DFT results

DFT (r2SCAN) gives CaCu4Zn8 [I4/mmm] a formation enthalpy of -0.18 eV/atom.
r2SCAN+rVV10 predicts that BaSr5Po6 [C2/m] has a formation enthalpy of -1.77 eV/atom.
r2SCAN+rVV10 gives C13H9CoNO5 [C2/c] a formation enthalpy of -0.30 eV/atom.
r2SCAN+U predicts that Ba3Mn2O6 [I4/mmm] has a formation enthalpy of -2.58 eV/atom.
r2SCAN+rVV10 predicts that CsAg3Cl6 [P1] has a formation enthalpy of -0.97 eV/atom.
DFT (r2SCAN) gives TlCdAlF6 [Imma] a formation enthalpy of -3.00 eV/atom.
DFT (r2SCAN) gives BaZrGeO5 [C2/c] a formation enthalpy of -2.95 eV/atom.
DFT (r2SCAN) predicts that Ti2Mn3Al [P63/mmc] has a formation enthalpy of -0.21 eV/atom.
DFT (r2SCAN) predicts that LaRhAl3 [I4mm] has a formation enthalpy of -0.73 eV/atom.
DFT (r2SCAN) gives Ba3Cu4As4 [C2/m] a formation enthalpy of -0.76 eV/atom.
DFT (r2SCAN) gives Ba2CaWN4 [Pmmn] a formation enthalpy of -1.15 eV/atom.
DFT (r2SCAN) predicts that Zr3Rh4Cu [Pmmm] has a formation enthalpy of -0.76 eV/atom.